Simulation summary

Formula, Symmetry, Case, Method, Result
rhombohedral Ba₃Cr₂O₈ (barium chromate(V)), No. 166, -, DFT-r2SCAN, DOS near EF (about ±0.4 eV) 0.396 states/eV per atom; spin polarization near the Fermi level 100 %; largest atomic spin magnetic moment 0.974 μ_B
MoPt2-type WPt₂, -, "substitutional indium impurity at the tungsten site (In_W), 1 in 9", DFT-r2SCAN, DOS near EF (about ±0.4 eV) 0.494 states/eV per atom
monoclinic TaSe₃ (tantalum triselenide), No. 11, -, r2SCAN+rVV10, DOS near EF (about ±0.4 eV) 0.169 states/eV per atom
hexagonal Ni3 Sc2 Si1, No. 194, -, DFT-PBEsol, DOS near EF (about ±0.4 eV) 0.608 states/eV per atom
Ta2AlC MAX phase, P63/mmc, "Be substituting for Al, 1 in 8", DFT-HSE06, DOS near EF (about ±0.4 eV) 0.251 states/eV per atom
cubic Cs1 O6 Te2, No. 227, -, r2SCAN+SOC, DOS near EF (about ±0.4 eV) 0.056 states/eV per atom
tetragonal Ba1 Sc1 Si1, No. 129, "substitutional aluminum impurity at the silicon site (Al_Si), 1 in 8", DFT-r2SCAN, DOS near EF (about ±0.4 eV) 0.766 states/eV per atom
trigonal Ni1 Ru1 Si1, No. 156, "substitutional platinum impurity at the ruthenium site (Pt_Ru) (next to 5 Ni, 3 Ru and 6 Si), 25% Pt", optPBE-vdW, DOS near EF (about ±0.4 eV) 0.565 states/eV per atom